{"compound": "sinoite (disilicon dinitride oxide)", "system": "complex formed by a P substitutional on Si and an Al substitutional on Si, energetically preferred configuration in each charge state", "method": "HSEsol", "remark": "the pair may not be bound; not checked against measurements", "lowest eigenvalue of the elastic dipole tensor in charge state -2, with the Fermi level at the VBM (positive for lattice expansion) [eV]": 6.4, "intermediate principal value of the elastic dipole tensor (positive = expansive) for charge state -2, Fermi level at the VBM [eV]": 15.6, "largest principal value of the elastic dipole tensor in charge state -2 with the Fermi level at the VBM (positive for lattice expansion) [eV]": 20.4}